1. tungsten (Pm3̄n), (311) surface, 4.4-Å-thick slab: DFT (r2SCAN) near-Fermi-level density of states (DOS, window half-width ≈ 0.2 eV) 0.852 states/eV per atom